| formula | space group | system | experiment | method | remark | surface energy [J/m2] |
|---|---|---|---|---|---|---|
| Zn2SSe | R3m | (11-20) surface, 3.9 Å film | - | DFT-PBE | - | 0.26 |
| IrAgSi2 | Pmn21 | (100) surface, 5.4 Å film | - | PET-OMAD-S (machine-learned potential) | - | 1.54 |
| monoclinic W₆Nb | C2/m, #12 | (1 1 0) surface, film 13.2 angstroms in thickness | - | PET-OMat-S (machine-learned potential) | - | 3.35 |
| orthorhombic NbScSi₂ | Pmn2₁, #31 | (1 0 0) surface, film 3.7 angstroms in thickness | - | DFT-PBE | doubtful: it includes the strain energy of another functional's geometry | 1.75 |
| dhcp elemental silver | - | (0001) surface, film 16.5 angstroms in thickness | Ag (Fm-3m): mean surface energy 1.14 J/m² | DFT-r2SCAN | - | 0.90 |
| hexagonal SnNi₃ | P6₃/mmc, #194 | (0001) surface, film 4.2 angstroms in thickness | - | PET-OMat-S (machine-learned potential) | - | 1.33 |
| NaBiSe2 | Fd-3m | (001) surface, 12.1 Å film | - | DFT-PBE | - | 0.21 |
| monoclinic Cr₅W₂ | C2/m, #12 | (1 1 0) surface, film 12.0 angstroms in thickness | - | optB88-vdW | doubtful: it includes the strain energy of another functional's geometry | 3.47 |
| pyrite-type CdS₂ | - | (0 0 1) surface, film 6.3 angstroms in thickness | - | CHGNet 0.3.0+D3(BJ) (machine-learned potential) | - | 0.36 |
| Mg2ZnO3 | C2/m | (100) surface, 6.4 Å film | - | rigid-ion Morse (force field) | - | 1.06 |
| VMoN2 | P63/mmc | (10-10) surface, 12.1 Å film | - | PET-OMat-S (machine-learned potential) | - | 2.28 |
| monoclinic Sn₂Pb₃S₅ | C2/m, #12 | (0 1 0) surface, film 8.4 angstroms in thickness | - | DFT-PBEsol | doubtful: it includes the strain energy of another functional's geometry | 0.33 |
| monoclinic silicon dioxide | P2₁, #4 | (1 0 0) surface, film 13.1 angstroms in thickness | SiO2 (phase not stated): mean surface energy 0.307 J/m² (silica) | SevenNet-0 (machine-learned potential) | - | 1.69 |
| Cu2Sb-type MnAlGe | P4/nmm | (100) surface, 7.8 Å film | - | MACE-MPA-0 (machine-learned potential) | - | 1.42 |
| rhombohedral Ti₂CN | R3̄m, #166 | (112̄0) surface, film 4.5 angstroms in thickness | - | DFT-r2SCAN | - | 3.60 |
| orthorhombic hafnium orthosilicate | Cmmm, #65 | (0 1 0) surface, film 13.0 angstroms in thickness | - | r2SCAN+D3(BJ)-ATM | - | 1.54 |
| CdZnSe2 | R3m | (11-20) surface, 10.3 Å film | - | DFT-PBEsol | - | 0.33 |
| orthorhombic PdPtGeSi | Pmn2₁, #31 | (1 0 0) surface, film 3.6 angstroms in thickness | - | MACE-MPA-0 (machine-learned potential) | - | 0.89 |
| ZrS2 | P21/c | (001) surface, 12.4 Å film | - | DFT-PBEsol | - | 0.92 |
| rhombohedral HgTaS₂ | R3̄m, #166 | (112̄0) surface, film 5.0 angstroms in thickness | - | PET-MAD-S 1.6 (machine-learned potential) | - | 0.59 |
| C40 vanadium disilicide | P6₄22, #181 | (0001) surface, film 8.4 angstroms in thickness | - | DFT-r2SCAN | doubtful: it includes the strain energy of another functional's geometry | 2.09 |
| LiNbO3-type magnesium metasilicate | - | (112̄0) surface, film 7.3 angstroms in thickness | - | DFT-r2SCAN | - | 1.26 |
| orthorhombic CoFeB₂ | Pmc2₁, #26 | (0 1 0) surface, film 3.9 angstroms in thickness | - | MACE-MPA-0 (machine-learned potential) | - | 2.77 |
| orthorhombic hafnium dioxide | P2₁2₁2, #18 | (0 1 0) surface, film 10.3 angstroms in thickness | - | DFT (LDA) | doubtful: it includes the strain energy of another functional's geometry | 3.20 |
| WGeSi | Cmcm | (001) surface, 11.6 Å film | - | PET-MAD-S 1.6 (machine-learned potential) | - | 1.69 |
| rhombohedral Zn₄CdSe₃Te₂ | R3m, #160 | (112̄0) surface, film 4.2 angstroms in thickness | - | optB88-vdW | doubtful: it includes the strain energy of another functional's geometry | 0.37 |
| monoclinic AgPS₃ | C2/m, #12 | (1 1 0) surface, film 17.0 angstroms in thickness | - | PBE+D3 | doubtful: it includes the strain energy of another functional's geometry | 0.17 |
| tetragonal Au₂Pd | I4/mmm, #139 | (0 0 1) surface, film 11.8 angstroms in thickness | - | DFT-PBEsol | doubtful: it includes the strain energy of another functional's geometry | 1.31 |
| orthorhombic TiHfSi₄ | Amm2, #38 | (0 1 0) surface, film 5.4 angstroms in thickness | - | DFT-PBEsol | - | 2.27 |
| TiAsTe | Immm | (100) surface, 7.1 Å film | - | PET-OMAD-S (machine-learned potential) | - | 1.14 |
| trigonal In₃AsSb₂ | P3m1, #156 | (112̄0) surface, film 4.5 angstroms in thickness | - | DFT-PBEsol | - | 0.38 |
| RhCo | C2/m | (001) surface, 7.9 Å film | - | SevenNet-0 (machine-learned potential) | - | 1.93 |